DFT results

1. substitutional P on the Al site at the Σ5 (210)[001] symmetric tilt grain boundary in L1₂-ordered Al3Sc, Al substitutional site, 1.3 Å off the boundary plane, 1 solute/1.12 nm²: r2SCAN (remark: not checked against measurements) energy of the segregated solute minus that of the solute on a substitutional site in bulk Al3Sc -0.93 eV
2. Si(110) surface with each topmost Si atom capped by one hydrogen atom, reaction aniline → NHPh* + H* (by N-H scission, opening one of the surface's Si-Si bonds), 1.25 nm² surface unit cell, gas-phase pressure of 10 Pa: transition-state theory on optB88-vdW//r²SCAN+rVV10 (remark: r2SCAN+rVV10 missed its lab check on sticking probabilities; the product can fall back, so it assumes a further step that takes 1 s) lg(r_net / s⁻¹) per site, competing pathways excluded, T = 150 °C -11.6, lg(r_net / s⁻¹) per site, competing pathways excluded, T = 250 °C -10.6, lg(r_net / s⁻¹) per site, competing pathways excluded, T = 350 °C -11.0, lg(r_net / s⁻¹) per site, competing pathways excluded, T = 450 °C -11.3
3. In-Ga-Zn oxide (amorphous, 1:3:2 metal atomic ratio), Zn atom (bonded to 4 O; 3.31 Å from the defect) at interstitial H (charge -1; as H on metal; nearest metals Zn at 1.8 Å, In at 1.9 Å, Ga at 2.7 Å, In at 3.2 Å and Ga at 3.2 Å): LAK on r²SCAN geometries (remark: such values missed their lab check; a learned potential made the glass; usually not the lowest form at this charge) ⁶⁷Zn quadrupole coupling constant (C_Q) 24.3 MHz
4. bare TiN(100) vs. a-SiO2, σ(OH) = 4.1 nm⁻², initial uptake of (benzene)(1,3-cyclohexadiene)ruthenium after the inhibitor butanethiol (100 Pa; a layer with a one-molecule gap in each cell wherever it stays), precursor supplied at 10 Pa: transition-state theory on optB88-vdW//r²SCAN+rVV10 (no better than guessing on published processes) (remark: r2SCAN+rVV10 missed its lab check on sticking probabilities; first steps on ideal surfaces, not a film's selectivity; one patch of a glass that a learned potential made; the limits are for a further step that takes 1 s or no time; the slab has a lower form; this approach missed its lab check on selectivity; uptake on SiO2 may be too low; uptake on TiN(100) is rough) lower-bound log₁₀ uptake-rate ratio, TiN(100)/SiO2, at 150 °C -46.2, lower-bound log₁₀ uptake-rate ratio, TiN(100)/SiO2, at 250 °C -37.7, lower-bound log₁₀ uptake-rate ratio, TiN(100)/SiO2, at 350 °C -31.7, upper estimate of the log10 relative uptake rate, TiN (100) versus SiO2, at 150 °C -45.1, upper estimate of the log10 relative uptake rate, TiN (100) versus SiO2, at 250 °C -33.8, upper estimate of the log10 relative uptake rate, TiN (100) versus SiO2, at 350 °C -26.1
5. Mo(110) slab with a p(2×1) array of O adatoms in threefold-coordinated hollows (½ monolayer), Cl atom (bonded to 3 Mo of the surface) of reacted SiHCl3 (split into Cl2HSi (on O) and Cl (on Mo)), adsorbate coverage of 0.89 per nm²: r²SCAN ΔSCF on r²SCAN+rVV10 geometries (remark: not checked against measurements; other products may be lower) Cl 2p3/2 binding energy plus the adsorbate-free surface's work function minus the 2p3/2 binding energy of Cl bonded to Si in gaseous SiHCl3 -2.42 eV, Cl 2p3/2 XPS shift due to initial-state effects, relative to Si-bound Cl in SiHCl3 vapor, after adding the work function of the surface without adsorbate 0.82 eV, Cl 2p3/2 final-state shift (screening part only) vs. Si-bonded Cl in SiHCl3(g), after adding the adsorbate-free surface work function -3.24 eV
6. gas-phase dissociative electron attachment e⁻ + SiH(NEt2) → Si(NEt2)⁻ + H: PBE0-D3(BJ)//ωB97X-D3(BJ) (remark: not checked against measurements; a ground state's spin is unsure) thermodynamic threshold energy at 0 K 2.81 eV
7. Ir thermal ALD on Ir(111) with IrCl(CO)3 as the precursor and SiH(CH3)3 as the co-reactant, doses: 10 Pa for 2 s then 100 Pa for 10 s, with 5 s purges: a mean-field microkinetic model on optB88-vdW//rev-vdW-DF2 (worse than guessing on published processes) (remark: this model missed its lab check; the model has no sink for the precursor's carbon, so any that stays limits growth; no growth of Ir, with solid C favoured; that may be false, as this functional puts deposition too far uphill) net Ir growth per cycle at 100 °C 0.00 atoms/nm², net Ir growth per cycle at 200 °C 0.00 atoms/nm², net Ir growth per cycle at 300 °C 0.00 atoms/nm², net Ir growth per cycle at 400 °C 0.00 atoms/nm²
8. gaseous Au(NH3)⁺, singlet, cation of: amminegold: ωB97X-D3(BJ) zero-point vibrational energy 1.069 eV, lowest harmonic vibrational wavenumber 450 cm⁻¹, maximum harmonic vibrational wavenumber 3574 cm⁻¹
9. ferroelectric orthorhombic zirconium oxide, Zr-site Ga, each chemical potential set to the energy per atom of the pure element: HSE06 (remark: a hybrid suits this metal reservoir poorly; not checked against measurements) defect formation energy E^f for a mid-gap Fermi level 6.17 eV, most stable charge state with the Fermi level at midgap -1 e, defect formation energy at the valence band maximum (q = +1) 6.40 eV, defect formation energy at the valence band maximum (q = -1) 8.93 eV
10. an isolated pair of neutral Fe and Br atoms, lowest electronic state found, head-on collision, by centre-of-mass energy: scalar-relativistic PBE0 (remark: not checked against measurements) distance of closest approach r0 at E = 1 eV 1.700 Å, distance of closest approach r0 at E = 3 eV 1.627 Å, distance of closest approach r0 at E = 10 eV 1.471 Å, distance of closest approach r0 at E = 30 eV 1.267 Å, distance of closest approach r0 at E = 100 eV 1.013 Å, distance of closest approach r0 at E = 300 eV 0.794 Å
11. homoepitaxial Cu adatom on Cu(100) under 1.5% biaxial compressive strain: r²SCAN+rVV10 (remark: this method missed its lab check on metal adatoms) adsorption energy referenced to the isolated gas-phase atom (negative if bound) -3.402 eV
12. Al adatom on a free-standing 1H-MoS2 monolayer containing a single top-layer S vacancy: r²SCAN+rVV10 (remark: this method missed its lab check) maximum binding energy over all sites, relative to the free atom (positive = bound) 2.97 eV, energy at the penetration transition state, referenced to the free atom 1.20 eV, energy of the Al atom at its global minimum site, bulk Al as reference 0.77 eV, transition-state energy for passing through the sheet, relative to bulk Al 4.94 eV, ΔE_min (ref. adatom on pristine sheet) -1.39 eV, ΔETS for passing through the sheet (ref. adatom on pristine sheet) 2.78 eV